Within HSE06+SOC, hole carriers in monoclinic SrPt$_{4}$As$_{6}$ [C2/c, no. 15] is found to have a thermoelectric power (TEP) at 600 K with doping of 1e+18 per cubic centimetre of 414 μV/K, a thermoelectric power (TEP) at 600 K with doping of 1e+19 per cubic centimetre of 406 μV/K, a thermoelectric power (TEP) at 600 K with doping of 1e+20 per cubic centimetre of 224 μV/K and a thermoelectric power (TEP) at 600 K with doping of 1e+21 per cubic centimetre of 66 μV/K.
Within r2SCAN+rVV10, GeAsTe [Pnna] (at 600 K) is found to have a grain-interior phonon thermal conductivity parallel to a at 100 nm grain size of 1.2 W/mK, a lattice thermal conductivity along the b axis within a single 100 nm grain of 1.1 W/mK and a κ$_{L}$ along c in a single 100 nm grain of 0.23 W/mK.
Within r2SCAN+U, monoclinic CoB$_{2}$O$_{4}$ [C2/c, no. 15] (temperature: 300 K) is found to have a Λ$_{median}$ of heat-carrying phonons of 34 nm, a median group velocity v$_{g}$ of the heat carriers of 4.5 km s⁻¹ and a median phonon lifetime (heat-carrying modes) of 6.7 ps.
tetragonal HgZnTe$_{2}$ [P$\bar{4}$m2, no. 115] was studied in HSE06+SOC, where its thermopower of the undoped material at 600 K assuming DOS-proportional scattering equals -575 μV/K and its thermopower of the undoped material at 900 K assuming DOS-proportional scattering equals -383 μV/K.
orthorhombic Ba$_{2}$BiAlS$_{5}$ [Cmc2$_{1}$, no. 36] was studied in r2SCAN and r2SCAN+rVV10, where its max. EO coefficient r$_{ij}$ equals 4.52 pm/V, its max. electro-optic FOM (n³r) equals 63.8 pm/V and its maximum n³r/ε with ε along the applied field equals 2.68 pm/V.
Within HSE06+SOC, holes in Cu2InAlS4 [I-4] is found to have a thermoelectric power (TEP) at 300 K with doping of 1e+18 per cubic centimetre of 654 μV/K, a thermoelectric power (TEP) at 300 K with doping of 1e+19 per cubic centimetre of 456 μV/K, a thermoelectric power (TEP) at 300 K with doping of 1e+20 per cubic centimetre of 262 μV/K and a thermoelectric power (TEP) at 300 K with doping of 1e+21 per cubic centimetre of 95 μV/K.
Within DFT (r2SCAN), tetragonal Al$_{2}$CrS$_{4}$ [I$\bar{4}$, no. 82] (temperature: 300 K) is found to have a Λ$_{median}$ of heat-carrying phonons of 62 nm, a median group velocity v$_{g}$ of the heat carriers of 2.8 km s⁻¹ and a median phonon lifetime (heat-carrying modes) of 19 ps.
tetragonal Bi$_{2}$OS$_{2}$ [P4/nmm, no. 129] (temperature: 300 K) was studied in r2SCAN+rVV10, where its third-order force as a percentage of the second-order force for classical thermal displacements equals 18, its four-phonon share of heat-carrying phonon scattering in per cent equals 10 and its percentage of lattice thermal conductivity from wave-like tunnelling equals 9.
YMnAlS4 [Imma] was studied in DFT (r2SCAN), where its Al a-axis RMS displacement at 298 K equals 0.086 angstrom, its rms displacement of Al along the b axis at 298 K equals 0.089 angstrom, its rms thermal displacement of Al atoms parallel to c at 298 K equals 0.089 angstrom, its S a-axis RMS displacement at 298 K equals 0.091 angstrom, its rms displacement of S along the b axis at 298 K equals 0.095 angstrom and its rms thermal displacement of S atoms parallel to c at 298 K equals 0.095 angstrom.
K2Sc2SnS6 [C2/m] was studied in r2SCAN+rVV10 (remark: without LO-TO splitting), where its ω$_{max}$(Γ) equals 347 cm^-1.
Within DFT (r2SCAN), orthorhombic ScNbO$_{4}$ [Pnc2, no. 30] is found to have a highest polar LO phonon frequency of 834 cm^-1.
Within DFT (r2SCAN), orthorhombic Zn$_{2}$NI [Pnma, no. 62] is found to have a calculated E$_{gap}$ of 2.31 eV.
Within DFT (r2SCAN), trigonal Sr$_{3}$Ga$_{3}$Ge$_{2}$SbO$_{14}$ [P321, no. 150] (temperature: 600 K) is found to have a frequency at 50% cumulative lattice thermal conductivity of 60 cm^-1 and a frequency at 90% cumulative lattice thermal conductivity of 319 cm^-1.
Within r2SCAN+rVV10, tetragonal Mg$_{2}$HgZn$_{2}$Se$_{5}$ [I$\bar{4}$m2, no. 119] is found to have a mean vibrational wavenumber of the Mg sublattice of 255 cm^-1, a mean vibrational wavenumber of the Hg sublattice of 61 cm^-1, a mean vibrational wavenumber of the Zn sublattice of 141 cm^-1 and a mean vibrational wavenumber of the Se sublattice of 148 cm^-1.
Within hybrid DFT (HSE06), monoclinic Ca$_{2}$ZnMoO$_{6}$ [P2$_{1}$/c, no. 14] is found to have an optical permittivity ε$_{opt}$ of 4.59, an index of refraction of 2.14, an optical anisotropy Δn of 0.030, a reflectance R (hν < E$_{g}$) of 0.132 and an α$_{el}$ of 15.0 Å³ per formula unit.
Within DFT (r2SCAN), rhombohedral SnGeO$_{3}$ [R$\bar{3}$, no. 148] is found to have a highest polar LO phonon frequency of 882 cm^-1.